Calculated properties

| Formula | Symmetry | Functional | Calculated band gap [eV] |
|---|---|---|---|
| Cl4La2O | P2_1/m | HSE06 hybrid DFT | 5.02 |